Simulation summary

* (-111) HfF4, reaction Hf(Me2amd)3* + F* → Hf vacancy + HfF(Me2amd)3(g) (Me2amd = N,N'-dimethylacetamidinate) at a top Hf atom (originally bonded to 6 F), A = 1.78 nm² per surface cell: HSE06-D3(BJ)//r2SCAN+rVV10 (remark: not checked against measurements; a state may be metastable) etch product desorption energy 3.38 eV
* H3O⁺-assisted cleavage of the Si-Si bond in the silicon model cluster SiH2(OH)-SiH3 by HF in water, 3 more waters included explicitly, 1 mol dm⁻³ etchant with its components already associated, proceeds associatively: LC-ωPBE-D3(BJ)/SMD//B3LYP-D4 (remark: this method missed its lab check; the change with temperature is unreliable) lg(k/s⁻¹) per bond from Eyring theory at 80 °C and c(preassociated etchant) = 1 mol/L -6.3
* hafnium dioxide in Pca2_1, Sc(Hf)-Si(Hf), charge -2, spin 1/2, about C1 symmetry, nucleus: O with 3 Hf at 2.08 to 2.14 Å, 2.65 Å from the atom with the most spin: HSE06 (remark: the electron may be partly the host's own) spin-up minus spin-down p occupation in the atom's PAW sphere 0.021 electrons
* Mo(110)-(2×1) with 0.5 ML of O in threefold hollow sites, surface Mo atom (bonded to 2 O and 10 Mo, and to Cl of the adsorbate; 1.1 Å below the adsorbate-free surface's top heavy atom; one of 2 alike) beside reacted WCl5 (split into Cl4W (on Mo and O) and Cl (on Mo)), adsorption density 0.89 nm⁻²: r2SCAN+rVV10 (remark: other products may be lower) shortest Mo–O bond length 2.03 Å, longest Mo-O bond distance 2.08 Å, shortest Mo–Mo bond length 2.59 Å, largest bonded Mo–Mo distance 3.19 Å, bond length between surface Mo and adsorbate Cl 2.74 Å
* Si(100)-(2×1), with one F on each dimer atom, etch step (*Si)SiF3 + Br2(g) → *SiBr + SiBrF3(g) (Br2 breaking the last Si-Si back bond; once the site has reacted with 2 F2), 1.18 nm² cell: r2SCAN+rVV10 (remark: may include the relief of strain in an etched pit) Δμ_⊥ per cell (outward positive, post-step minus pre-step surface, any gas product gone) 0.08 e Å
* wurtzite aluminium nitride, Ti(Al)-Y(Al), -1 charge state, spin-1, near-Cs symmetry: r2SCAN on HSE06 geometries total spin population on the Al atoms 0.20 electrons, total spin population on the N atoms 0.28 electrons, total spin population on the Ti atoms 1.45 electrons, total spin population on the Y atoms 0.07 electrons
* hydroxylated monoclinic-phase ZrO2 (-111), bridging OH density 4.5 per nm², ordered monolayer of the aminosilane C10H17NSi (O-H* + R-SiMe2(NMe2) → O-SiMe2R* + HNMe2, R = phenyl), molecules packed at 2.25 per nm², 1 to a cell: rev-vdW-DF2 (remark: this kind of calculation missed its lab check) monolayer thickness (top atom of the uncoated surface to top atom of the molecules, excluding H) 4.1 Å
* aqueous-phase Si–Si bond scission by water (aided by H3PO4) in the SiH(SiH3)F-SiH3 cluster model of Si, 3 extra explicit H2O, [etchant] = 1 M, associative pathway: ωB97M-V/C-PCM//B3LYP-D4 (remark: this method missed its lab check) Gibbs free energy barrier at 25 °C (largest rise from the reactants or any preceding minimum) 117.7 kJ/mol, log₁₀(k_TST/s⁻¹) per bond (25 °C, [etchant] = 1 M) -7.8
* bimolecular gas-phase abstraction step SiCl3 + CoCl2 → SiCl4 + CoCl: CCSD(T)//ωB97X-D3(BJ) (remark: the same calculation in ωB97M-V missed its lab check on transition metals' reaction enthalpies; a large T1 diagnostic) enthalpy of reaction at 298 K -40.0 kJ/mol
* beta-gallia in C2/m, Hf(Ga)-Mg(Ga), charge +1, spin 1/2, on the Ga site with 6 O at a mean 2.00 Å and the Ga site with 6 O at a mean 2.00 Å, about C1 symmetry, nucleus: Mg with 6 O at 1.98 to 2.12 Å, part of the defect, 2.12 Å from the atom with the most spin: r2SCAN on HSE06 geometries (remark: the sign means little, as η is near 1) ²⁵Mg quadrupolar coupling constant C_Q 6.12 MHz
* Ta(CH3)3Cl2 + Si2H6 → Ta(SiH3)(CH3)2Cl2 + SiH3CH3 (silylation, gas phase): ωB97M-V on a saddle from the learned potential OrbMol-v2 (remark: not checked against measurements; DFT didn't confirm this saddle) singlet TS electronic energy with respect to the isolated reactants 129.9 kJ/mol
* reaction CH3C(O)OOH + Si(OH)3(SiH2SiH3) → CH3COOH + Si(OH)3(OSiH2SiH3) in aqueous solution, solutes in molecular (undissociated) form, 1 M in pure water, implicit solvation only: r2SCAN-D4/SMD//B3LYP-D4 (remark: checked against only a few measurements) Gibbs free energy of reaction at 25 °C -517.2 kJ/mol
* indium(III) phosphide in F-43m, substitutional Ge on the In site at the P-core 90° Shockley partial, Burgers vector 1/6⟨112⟩, line along ⟨110⟩, glide plane (111), core structure: glide set, with the double-period reconstruction, one defect per 16.7 Å of line: HSE06 on r2SCAN geometries (remark: the same calculation in r2SCAN missed its lab check in Si; includes the potential of a charged line, which depends on the cell) E_b to the dislocation (q = +1, E_b > 0 attractive) 0.18 eV
* bare NiSi (010) substrate (Pnma axes, b < a, c), C atom (bonded to O and Cr; one of 5 alike) of intact adsorbed Cr(CO)6, adsorption density 0.89 nm⁻²: r2SCAN ΔSCF on r2SCAN+rVV10 geometries (remark: not checked against measurements; the thin slab distorts; the surface is metastable, as it has a lower form; at best metastable, as a reacted form is lower) initial-state part of the C 1s shift (relative to C bonded to O and Cr in gaseous Cr(CO)6, after adding the adsorbate-free surface's work function) -0.46 eV
* (01-12) InF3, ligand transfer F* + SOCl2 → Cl* + SOFCl, which hands Cl to a top In atom (originally bonded to 6 F), A = 1.17 nm² per surface cell: transition-state theory on rev-vdW-DF2//r2SCAN+rVV10 (remark: r2SCAN+rVV10 missed its lab check on barriers; the barrier may be largely the molecule's release from another site) log10 of the pseudo-first-order rate constant in s⁻¹ per free site, from the gas at 1 Torr and 150 °C 1.8, log10 of the pseudo-first-order rate constant in s⁻¹ per free site, from the gas at 1 Torr and 250 °C 1.7, log10 of the pseudo-first-order rate constant in s⁻¹ per free site, from the gas at 1 Torr and 350 °C 1.7, log10 of the unimolecular rate constant in s⁻¹ at 150 °C, adsorbed state to transition state 9.1, log10 of the unimolecular rate constant in s⁻¹ at 250 °C, adsorbed state to transition state 9.9, log10 of the unimolecular rate constant in s⁻¹ at 350 °C, adsorbed state to transition state 10.5
* polar orthorhombic (Pca21) Hf0.75Zr0.25O2 with Gd on 6.25% of the cation sites and compensating vacancies on 1.56% of the O sites, fully relaxed (zero stress), one Hf23Zr7Gd2O63 SQS realization, single ferroelectric domain, Voigt axes 1 ∥ long lattice vector and 3 ∥ P counted from fluorite: r2SCAN (remark: not checked against measurements) C44 88 GPa, C55 79 GPa, C66 116 GPa